According to PBE, trigonal Tl2LiInCl6 (space group P-3m1, #164) (ε_[0001] = +2%, uniaxial) has a lattice constant a of 7.225 Å, a lattice constant c of 6.499 Å, a density of 4.200 g/cm³, a mean distance to the nearest neighbour of 2.709 Å, a shortest distance from In to its first shell of neighbours of 2.543 Å and a longest distance from In to its first shell of neighbours of 2.543 Å.
At the PBEsol level, orthorhombic AlBN2 (space group Pmn21, #31) shows a formation energy of -1.16 eV per atom.